Simulation summary

According to hybrid DFT (HSE06), Mn₃AsCl₂Br [#6] (-0.5% (010) biaxial strain) has a net magnetization of 2.1 μ_B/atom.
At the DFT (r2SCAN) level, SrCrO₂ (strontium chromium oxide) [#123] shows a net magnetization of 0.0 μ_B/atom.
According to OFR2, Fe₃B (iron boride) [#121] (+3% (001) biaxial strain) has a net magnetization of 1.5 μ_B/atom.
At the DFT (PBEsol) level, the Co-Fe-Al-In compound Co₆Fe₃Al₂In [#71] (-2.25% uniaxial strain parallel to [100]) shows a net magnetization of 1.2 μ_B/atom.
At the PBEsol+SOC level, Sr₂CrTaO₆ (strontium chromium tantalum oxide) [#87] (remark: not the ground state) shows a net magnetization of 0.3 μ_B/atom.
According to DFT (PBEsol), the Co-Cu-Al compound Co₃CuAl₂ [#156] (6 GPa) has a net magnetization of 0.6 μ_B/atom.
According to SOGGA, BaCuMnTe3 [P21/m] (on the lattice of BaCuMnSe3) has a net magnetization of 0.3 μ_B/atom.
At the AM05 level, FeNiB₂ (iron nickel boride) [#38] shows a net magnetization of 0.2 μ_B/atom.
According to v2-sregTM, VSe [P63/mmc] (-1.2% biaxial strain in the (10-10) plane) (remark: not the ground state) has a net magnetization of 1.4 μ_B/atom.
According to r2SCAN-L, the Hf-Mn-Co-Pt compound HfMnCoPt [#47] (+0.5% (001) biaxial strain) has a net magnetization of 1.0 μ_B/atom.
At the DFT (PBEsol) level, the Fe-Co-Pd-Ni compound Fe₃Co₃PdNi₅ [#25] (12 GPa) shows a net magnetization of 1.4 μ_B/atom.
At the DFT (r2SCAN) level, Fe5CoNi [Cm] (-1.5% biaxial strain in the (100) plane) shows a net magnetization of 2.4 μ_B/atom.
According to MS0, the Ru-Co-Ni compound RuCo₄Ni₃ [#47] has a net magnetization of 1.2 μ_B/atom.
At the hybrid DFT (HSE06) level, C₈H₂₈F₁₀N₄O₂Ti₂ [#14] (remark: not the ground state) shows a net magnetization of 0.0 μ_B/atom.
According to PBEsol+SOC, the Mn-Ag-Al compound MnAg₅Al [#123] has a net magnetization of 0.0 μ_B/atom.
At the DFT (r2SCAN) level, MnSb₄Se₇ [#12] (collinear up-up-down state) shows a net magnetization of 0.1 μ_B/atom.